First-principles data

* gaseous Ti(CH2Ph)Cl3, name: (benzyl)trichlorotitanium: ωB97M-V without VV10//ωB97X-D3(BJ) dipole moment 2.47 D
* a bilayer of GaSe-type Ga2SSe (Se-Ga-Ga-S from the bottom) on GaSe in AbbA AbbA stacking, sites lettered from the bottom, anions in capitals, strained to a common lattice: optB86b-vdW (remark: not checked against measurements) electrostatic potential step (vacuum above minus below) -264.1 mV
* Ge dangling-bond centre with two Ge and one Si neighbours near the interface of SiO2 and relaxed Si0.25Ge0.75(001), 0.5 Å into the Si0.25Ge0.75 from interface 2, total charge 0, reaction: Ge-H + H′2 → Ge-H′ + HH′: HISS (remark: one path at one site in one model; the same calculation in HSE06 missed its lab check) forward barrier 3.18 eV, reverse barrier 2.52 eV, reaction energy (final less initial state) 0.65 eV
* bulk solid phase of NiF2 in P42/mnm, etch reaction NiF2(s) + NH3(g) → NiF2(NH3)(g): rev-vdW-DF2//r²SCAN+rVV10 (remark: only r2SCAN+rVV10 has a lab check's verdict) overall reaction energy per atom removed 1.41 eV
* formation of Cr(NH2O)(OH)Cl2 from CrO2Cl2 and NH3 via gas-phase addition: transition-state theory with Eckart tunneling on ωB97M-V//ωB97X-D3(BJ) (remark: not checked against measurements; spin-contaminated; part of the path wasn't followed, so the barrier may be higher; one step's saddle wasn't found in DFT; needs a change of spin, so may be far slower; may be far slower at low pressure) log10 of the reaction probability per collision (100 °C, singlet path, high-pressure limit) -14.3, log10 of the reaction probability per collision (200 °C, singlet path, high-pressure limit) -12.1, log10 of the reaction probability per collision (300 °C, singlet path, high-pressure limit) -10.7, log10 of the reaction probability per collision (400 °C, singlet path, high-pressure limit) -9.6
* monoclinic HfO2 in P21/c, S on O's site next to Y on Hf's site, charge 0, spin 1/2, on the O site with 3 Hf at a mean 2.08 Å, about C1 symmetry, nucleus: O with 3 Hf at 2.11 to 2.24 Å and 1 Y at 2.32 Å, 2.92 Å from the atom with the most spin: r²SCAN on HSE06 geometries (remark: this charge is never the stable one) quadrupole coupling eQVzz/h of ¹⁷O 0.51 MHz, net spin on the atom (in its Voronoi cell) 0.041 electrons
* bare amorphous InGaZnO4, reaction SiH(NMe2)3 → SiH(NMe2)2* + NMe2* (dissociative adsorption), 1.16 nm² cell: r²SCAN+rVV10 (remark: one patch of a glass that a learned potential made) Si-O distance at the transition state (a bond that the reaction forms) 1.70 Å, N-In distance at the transition state (a bond that the reaction forms) 2.17 Å, Si-N distance at the transition state (a bond that the reaction breaks) 2.51 Å
* 4H-SiC in P63mc, Nb_{Si} center, 4H polytype, quasi-cubic (k) Si site, neutral, 1 unpaired electron: hybrid DFT (HSE06) (remark: rough, as its electronic state depends on the k-points) distance from Nb to C (the nearest C) 2.00 Å, distance from Nb to C (the 2nd nearest C) 2.02 Å, distance from Nb to C (the 3rd nearest C) 2.07 Å, distance from Nb to C (the 4th nearest C) 2.12 Å
* water attack on cluster-modeled SiGe (SiH(GeH3)2-OH) with Si-O bond rupture in aqueous solution, 3 further explicit waters, in pure water, associative path: r²SCAN-D4/SMD//B3LYP-D4 (remark: this method missed its lab check) Gibbs energy of the reactant complex relative to the separated reactants (25 °C) 8.7 kJ/mol, Gibbs energy of the intermediate relative to the separated reactants (adduct, 25 °C) 76.9 kJ/mol, Gibbs energy of the product complex relative to the separated reactants (25 °C) 8.5 kJ/mol
* diamond cubic Si, Au_{Si}–Ga_{Si} complex, net spin 1 μB at charge +1 and 2 μB at charge 0: hybrid DFT (HSE06) (remark: the spin is unsure; from an extrapolated curve; such barriers missed their lab check, and real ones can be far lower) classical capture barrier from the configuration-coordinate curves (electron capture at charge +1) 2.42 eV, classical capture barrier from the configuration-coordinate curves (hole capture at charge 0) 0.07 eV
* amorphous In-Zn oxide (In:Zn = 1:5), O atom (of a hydroxyl; neighbours Zn at 1.99 Å (which has 4 O), Zn at 2.00 Å (4 O), Zn at 2.08 Å (4 O); H at 0.977 Å; 0.98 Å from the defect) at interstitial H (charge +1; as a hydroxyl; nearest metals Zn at 2.5 Å, Zn at 2.5 Å, Zn at 2.5 Å, Zn at 2.6 Å and Zn at 2.7 Å), 1 eV broadening, energy scale calibrated to ZnO's measured peak: r²SCAN with half a core hole (remark: not checked against measurements; a learned potential made the glass) peak cross-section of the O K-edge absorption (1st of 3 peaks) 0.99 Mb, peak cross-section of the O K-edge absorption (2nd of 3 peaks) 1.33 Mb, peak cross-section of the O K-edge absorption (3rd of 3 peaks) 0.72 Mb
* YAl3N4 in Cm, Pd on Y's site, an ordered alloy: r²SCAN with HSE06 band edges (remark: less sure for a partly filled d or f shell; a charge may not be stable; an unsure finite-size correction; the carriers may be the host's own; the host's gap may be too narrow) transition level above valence band (+3/+2) 0.18 eV, transition level below conduction band (+3/+2) 3.53 eV
* interstitial B at the IrAl(110)/Ta-terminated WC-type TaN(0001) interface, most stable site, one solute atom per 1.14 nm², matched at 9:16 surface cells, rotated by 5.9°, TaN strained by -0.4% and -4.2%: DFT (r2SCAN) (remark: an idealized interface, with no sites tried inside the TaN) shortest B-Ir distance from the solute 2.05 Å, shortest B-Al distance from the solute 2.17 Å, shortest B-Ta distance from the solute 2.22 Å, Voronoi volume of the B solute 9.9 Å³
* elementary step O3* → O2* + O* on the Ir(111) surface precovered by 2.5 Me-amd nm⁻², 1.61 nm² cell, Me-amd: N,N'-dimethylacetamidinate: r²SCAN+rVV10//rev-vdW-DF2 (remark: the same calculation in rev-vdW-DF2 missed its lab check on clean surfaces' barriers; an adsorbed state may be short-lived; no saddle was found on the path) energy of the proposed path's top above the separately adsorbed products 2.24 eV
* amorphous Ga-Zn oxide (Ga:Zn = 1:5), O atom (bonded to 4 Zn at 1.93 to 2.15 Å) (the higher in coupling of 2 such), defect-free, quenched sample 5: HSE06 on r²SCAN geometries (remark: such values missed their lab check; a learned potential made the glass) quadrupole coupling C_Q of ¹⁷O -3.00 MHz
* vacancy of In beside an adatom of H in free-standing monolayer InSe: dielectric-dependent range-separated hybrid r²SCAN (remark: one charge is never the lowest in HSE06 (negative U); a lower state was found; such values missed their lab check) transition level above valence band (+2/+1) 0.63 eV, transition level below conduction band (+2/+1) 2.54 eV, transition level relative to the vacuum level (+2/+1) -6.31 eV
* amorphous Ga-Zn oxide (Ga:Zn = 2:1), Ga atom (with a share of the trapped electrons; neighbours O at 1.95, 1.97 and 2.03 Å; nearest metal Zn at 2.41 Å; 1.56 Å from the defect) at an O vacancy (charge 0; the missing O was bonded to 2 Ga and 1 Zn; nearest metals Zn at 1.3 Å, Ga at 1.6 Å, Ga at 2.8 Å, Ga at 3.2 Å and Ga at 3.5 Å): DFT (r2SCAN) (remark: not checked against measurements; a learned potential made the glass; includes a lasting rearrangement of the glass; with the core hole its sign may differ) initial-state Ga 1s binding-energy shift (relative to its element's mean in the defect-free film) 0.35 eV, initial-state Ga 1s binding-energy shift (relative to the same atom without the defect) -0.34 eV
* H transfer from adsorbed cyclo[CH2CH2CH2CHCHCH] to the Rh(100) surface to form adsorbed chd, chd: 1,3-cyclohexadiene: harmonic transition-state theory on r²SCAN+rVV10//rev-vdW-DF2 (remark: the same calculation in rev-vdW-DF2 missed its lab check on barriers) log10 of the forward rate constant in s⁻¹ (200 °C) 11.4, log10 of the forward rate constant in s⁻¹ (300 °C) 11.7, log10 of the forward rate constant in s⁻¹ (400 °C) 11.9, log10 of the backward rate constant in s⁻¹ (300 °C, per site at unit coverages) 6.6
* Si-N cleavage by F⁻(aq) + NH4⁺(aq) in Si(NHSiH3)2(OH)-NHSiH3 (SiN cluster model), 3 further explicit waters, etchant at 1 mol/L, its parts already together, associative path: PBE0-D3(BJ)/SMD//B3LYP-D4 (remark: this method missed its lab check) Gibbs energy of the first transition state relative to the separated reactants (Si-F forms, 25 °C) 49.0 kJ/mol, Gibbs energy of the first intermediate relative to the separated reactants (adduct, 25 °C) 34.9 kJ/mol, Gibbs energy of the second transition state relative to the separated reactants (H transfer, 25 °C) 45.9 kJ/mol, Gibbs energy of the second intermediate relative to the separated reactants (adduct, 25 °C) 28.4 kJ/mol, Gibbs energy of the third transition state relative to the separated reactants (Si-N breaks, 25 °C) 31.2 kJ/mol
* aqueous SiH(SiH3)F-SiH3 + H2O reaction assisted by NH3 (Si–Si cleavage in a cluster model of silicon), 3 further explicit waters, etchant at 1 mol/L, associative path: r²SCAN-D4/SMD//B3LYP-D4 (remark: this method missed its lab check) Gibbs energy barrier at 25 °C (largest rise from the reactants or any minimum reached first) 47.2 kJ/mol, log10 of the Eyring rate per bond in s⁻¹ (25 °C, 1 mol/L of etchant) 4.5
* polar orthorhombic (Pca21) ZrO2 with Ce on 6.25% of the cation sites, (001) film at +2% biaxial strain, one quasi-random Zr30Ce2O64 cell, uniform polarization reversal with the polar and spacer layers swapping roles: DFT (r2SCAN) (remark: not checked against measurements) energy of the reversed state relative to the start, with the dopants left in place 0.0 meV per formula unit, spontaneous polarization (half the charge switched along c) 39.9 μC/cm²
* initially clean Al(110) surface with Br at a coverage of 17.8 × 10¹⁴ cm⁻², recoil ejection of Br from the surface, kick along the outward normal to the Br atom, which has 1 Br-Al bond to the surface and is outermost, 0.90 nm² cell at 0 K: r²SCAN molecular dynamics (remark: not checked against measurements) outward kinetic energy left to the BrAl once it has escaped (estimated after a recoil of 5.424 eV) 0.56 eV, outward kinetic energy left to the BrAl once it has escaped (estimated after a recoil of 5.726 eV) 0.61 eV
* C3H4N2 binding to [Fe(C3H4N2)(H2O)5]²⁺ in water (giving [Fe(C3H4N2)2(H2O)4]²⁺ + H2O), ligand, in any protonation state: pyrazole: r²SCAN-D4/SMD//B3LYP-D4 with no outer waters (remark: the same calculation in ωB97M-V/SMD missed its lab check; the method's mean absolute error on like measurements is 10.1 log units) log10 of the binding constant at 25 °C -0.3
* bare bixbyite Sc2O3(111), reaction Sc(OCH3)3* + 3 H* (on O) → Sc vacancy holding 3 H + Sc(OCH3)3(g) at a top Sc atom (originally bonded to 5 O), 1.67 nm² cell: HSE06-D3(BJ)//r²SCAN+rVV10 (remark: not checked against measurements) desorption energy of the etch product 6.00 eV
* bare (10-10)-oriented GaN surface, recoil ejection of N from the surface, kick along the outward normal to the N atom, which has 4 N-Ga bonds to the surface and lies 0.91 Å below the highest atom, 0.99 nm² cell at 0 K, one trajectory after a recoil of 9.16 eV: r²SCAN molecular dynamics rise of the N (at 55.15 fs) 3.51 Å, rise of the N (at 74.76 fs) 4.04 Å, rise of the N (at 97.22 fs) 4.53 Å
* InP in F-43m, interstitial Cu at the P core of the 60° perfect dislocation, Burgers vector 1/2⟨110⟩, line along ⟨110⟩, glide plane (111), core structure: glide set, with a 5/7 ring and a single period, one defect per 16.7 Å of line: DFT (r2SCAN) (remark: this method missed its lab check in Si; includes the potential of a charged line, which depends on the cell) binding energy to the dislocation (positive if they attract, Fermi level 0.53 eV above the valence band) 1.46 eV, binding energy to the dislocation (positive if they attract, Fermi level 0.89 eV above the valence band) 1.46 eV
* gaseous PtCl2(tmeda), name: dichloro(tetramethylethylenediamine)platinum: binary-encounter-Bethe (BEB) theory on G0W0 levels//ωB97X-D3(BJ) (remark: not checked against measurements) peak total electron-impact ionization cross section 38.4 Å², electron energy at the peak of the ionization cross section 71 eV
* reaction Al(N(CH3)2)Cl* → Al(N(CH3)2)* + Cl* on Al/Cu-terminated θ-CuAl2(101): RPBE//rev-vdW-DF2 (remark: this method puts whole depositions too far uphill) reaction energy (each species adsorbed separately) 0.27 eV
* the reaction Zr(N(CH3)2)3(Cp)* → Zr(N(CH3)2)2(Cp)* + N(CH3)2* on Si-terminated ZrSi2(021) (axes c < a < b): RPBE//rev-vdW-DF2 energy of the transition state relative to the gas-phase reactant 0.96 eV
* Pt diffusion along the coincident-site Cu(111)/Si3N4(0001) heterointerface (β-Si3N4), matched at 9:1 surface cells, rotated by 0°, Si3N4 strained by -0.3% and -0.3%: DFT (r2SCAN) (remark: this method missed its lab check; an idealized interface) activation energy including any defect formation (along [-101]) 2.05 eV, activation energy including any defect formation (along [1-21]) 2.05 eV
* amorphous In-Zn mixed oxide with a molar In-to-Zn ratio of 1:1, O atom (neighbours Zn at 2.04 Å (which has 3 O), In at 2.10 Å (6 O), In at 2.15 Å (5 O); 2.36 Å from the defect) at an O vacancy with one H 2.2 Å away (charge -1; as H on metal; the missing O was bonded to 2 In and 1 Zn; the metals nearest to the vacant site are Zn at 1.7 Å, In at 1.7 Å, In at 1.9 Å, Zn at 3.1 Å and Zn at 3.5 Å): r²SCAN ΔSCF (remark: not checked against measurements; a learned potential made the glass; it may ionize in a larger cell; metals trap two of the electrons, and in HSE06 such forms are almost never as stable as charge +1; without the cell's charged background, about 0.2 eV higher per unit of positive charge) core-level O 1s binding-energy shift (relative to its element's mean in the defect-free film) -0.57 eV
* amorphous In-Ga mixed oxide with a molar In-to-Ga ratio of 1:2, O atom (neighbours Ga at 1.83 Å (which has 5 O), Ga at 1.93 Å (5 O), In at 2.16 Å (6 O)), defect-free, quenched sample 6, 1 eV broadening, energy scale calibrated to ZnO's measured peak: r²SCAN with a full core hole (remark: such values missed their lab check; a learned potential made the glass) onset of the O K-edge absorption (where the cross-section reaches 0.25 Mb) 532.44 eV, centroid of the O K-edge absorption (over 528 to 548 eV) 538.85 eV, peak energy of the O K-edge absorption (1st of 4 peaks) 534.3 eV, peak energy of the O K-edge absorption (2nd of 4 peaks) 535.7 eV, peak energy of the O K-edge absorption (3rd of 4 peaks) 538.9 eV, peak energy of the O K-edge absorption (4th of 4 peaks) 543.4 eV